Calculated properties

We ran r²SCAN on the hafnium zirconium lead oxide HfZr$_{2}$PbO$_{8}$ in No. 121 (under an applied pressure of 7.5 GPa) and found that its static ε$_{r}$ is 48.
When ordered Si$_{0.25}$Ge$_{0.75}$O$_{2}$ in No. 3 is calculated with PBEsol, the static ε$_{r}$ is 14.